{"compound": "perovskite-phase CaTiO3 with Zr occupying 3 of the Ti sites in 8 formula units", "system": "single quasirandom supercell with P1 symmetry at zero stress, pseudocubic axes a, b, c from shortest to longest", "method": "LDA", "remark": "the same calculation in r2SCAN+rVV10 missed its lab check; the cell is polar, so this may be a frozen ferroelectric's response", "soft-mode share of the ionic permittivity along c": 0.19}